Computed values

crystal, symmetry, case, functional, remark, result
ruthenium phosphide (Ru3P2), P-3m1, "neutral Ru-on-P antisite (RuP), 30-atom cell", DFT-PBEsol, -, electronic density of states near the Fermi level (within about 0.4 eV) 0.601 states/eV per atom
Ca2Rh4AlSi3, C222, "Sb substituting for Si (4-fold site), 1 in 9", DFT-HSE06, -, electronic density of states near the Fermi level (within about 0.4 eV) 0.321 states/eV per atom
intermetallic Au4Ag7, P-6m2, "neutral Au-on-Ag antisite (AuAg) (11-fold site), 33-atom cell", HSE12s, -, electronic density of states near the Fermi level (within about 0.4 eV) 0.235 states/eV per atom
yttrium hafnium nitride (Y2HfN3), P-3m1, -, DFT-HSE06, -, electronic density of states near the Fermi level (within about 0.4 eV) 0.159 states/eV per atom
intermetallic Y3Ir2Pd, Cmmm, "neutral vacant Ir site (VIr), 24-atom cell", v2-sregTM, -, electronic density of states near the Fermi level (within about 0.4 eV) 0.503 states/eV per atom
strontium silver zinc phosphide (Sr3Ag2Zn2P4), P-3m1, "neutral vacant Ag site (VAg), 33-atom cell", DFT-HSE06, -, electronic density of states near the Fermi level (within about 0.4 eV) 0.080 states/eV per atom
intermetallic IrAl3, P63/mmc, -, DFT-HSE06, -, electronic density of states near the Fermi level (within about 0.4 eV) 0.173 states/eV per atom
intermetallic Mn3FeAl4, P4/mmm, "Zn dopant on a Fe site (ZnFe), 1 in 4", DFT-r2SCAN, doubtful: the cell isn't fully relaxed, electronic density of states near the Fermi level (within about 0.4 eV) 0.530 states/eV per atom; degree of spin polarisation around E_F -37.26 %; total magnetic moment per cell 37.12 μ_B; largest local spin magnetic moment μ_spin 2.906 μ_B
MgAl11N8As4, Cm, close pair, PBEsol+D3(BJ), -, electronic density of states near the Fermi level (within about 0.4 eV) 0.100 states/eV per atom
strontium silver vanadium telluride (SrAgVTe3), P21/m, -, optPBE-vdW, -, electronic density of states near the Fermi level (within about 0.4 eV) 0.511 states/eV per atom; degree of spin polarisation around E_F 86.31 %; largest local spin magnetic moment μ_spin 2.058 μ_B
hafnium zirconium nitride (HfZr6N7), I4/mmm, "C dopant on a N site (CN) (site 1 of 4), 14.3% C", SCAN, -, electronic density of states near the Fermi level (within about 0.4 eV) 0.294 states/eV per atom
intermetallic Sr4Pd5Zn3, P-6m2, -, OFR2, -, electronic density of states near the Fermi level (within about 0.4 eV) 0.385 states/eV per atom